Calculated properties

HSEsol predicts that Mg4MnSe2Te3 (Imm2) (remark: not the ground state) has a maximum local spin moment of 4.625 μ_B.
CAM-B3LYP predicts that PbRuTeO6 (P312) (pressure: 10 GPa) has a maximum local spin moment of 1.307 μ_B.